Computed values

When unstrained SnO2 (cassiterite, P42/mnm) is measured, the size of the birefringence is 0.1 (single crystal, at 589 nm, natural mineral). When unstrained SnO2 (rutile, P42/mnm) is measured, the electronic permittivity is 3.92 (low temperature). When unstrained SnO2 (tetragonal, P42/mnm) is measured, the refractive index is 1.996 (at 589 nm). tetragonal SnO2 in No. 136 (on the lattice of TiO2) was studied in LDA, where its lowest optical phonon at the zone centre (negative if imaginary) equals -188.7 cm⁻¹, its mean electronic relative permittivity equals 3.752, its long-wavelength refractive index (mean over directions) equals 1.937 and its birefringence (extraordinary less ordinary index) equals 0.049.